r2SCAN+rVV10 run on GaB2F7 (space group No. 1) finished: formation energy = -2.8 eV atom⁻¹
HSE06+D3 run on Cd5Zr2S4Cl10 (space group No. 164) finished: formation energy = -1.4 eV atom⁻¹
r²SCAN run on AlBr3 (space group C2/m) finished: formation energy = -1.3 eV atom⁻¹; vs experiment: AlBr3 (P21/c): formation enthalpy -122.16 kcal/mol, or -1.3243 eV/atom (298 K)
optB86b-vdW run on Tl3BO3 (space group P63/m) finished: formation energy = -1.4 eV atom⁻¹
r2SCAN+D4 run on Ga2Se5 (space group No. 4) finished: formation energy = -0.5 eV atom⁻¹
r2SCAN+rVV10 run on hcp Tc (space group P63/mmc) finished: formation energy = 0.0 eV atom⁻¹
r2SCAN+rVV10 run on In2TeSe2 (space group No. 8) finished: formation energy = -0.6 eV atom⁻¹
vdW-DF3-opt2 run on CaF (space group No. 129) finished: formation energy = -3.0 eV atom⁻¹
r²SCAN run on BaSrTl6 (space group No. 187) finished: formation energy = -0.3 eV atom⁻¹
r²SCAN run on Lu2IrGeTe (space group No. 160) finished: formation energy = -1.2 eV atom⁻¹
GGA-PBE run on CaPdSb (space group Pnma) finished: formation energy = -0.9 eV atom⁻¹
r²SCAN run on Pb2SiO4 (space group R3) finished: formation energy = -2.0 eV atom⁻¹; vs experiment: Pb2SiO4 (phase not stated): formation enthalpy -1363.1 kJ/mol (298 K)
r2SCAN+rVV10 run on Rb6K2O (space group No. 139) finished: formation energy = -0.4 eV atom⁻¹
HSE06 run on Fr2SiF6 (space group No. 225) finished: formation energy = -3.3 eV atom⁻¹
r²SCAN run on Ti2AlN (space group No. 194) finished: formation energy = -1.3 eV atom⁻¹
r2SCAN+rVV10 run on HfFeSi (space group No. 62) finished: formation energy = -0.7 eV atom⁻¹
r²SCAN run on AuTh2N2 (space group No. 164) finished: formation energy = -1.5 eV atom⁻¹
r²SCAN run on Li3RhAl2 (space group No. 156) finished: formation energy = -0.4 eV atom⁻¹
GGA-PBEsol run on rock-salt NbC (space group Fm-3m) finished: formation energy = -0.6 eV atom⁻¹; vs experiment: formation enthalpy -138.9 kJ/mol (298 K)
r²SCAN run on TlSmO2 (space group No. 166) finished: formation energy = -2.5 eV atom⁻¹
r²SCAN run on Hf2Ta2Cu3 (space group No. 191) finished: formation energy = -0.1 eV atom⁻¹
r2SCAN+D4 run on HgTiMoO6 (space group No. 8) finished: formation energy = -2.1 eV atom⁻¹
r2SCAN+rVV10 run on Re2Sb4O13 (space group No. 2) finished: formation energy = -1.6 eV atom⁻¹
r2SCANh run on Ba2InTaO6 (space group No. 225) finished: formation energy = -3.0 eV atom⁻¹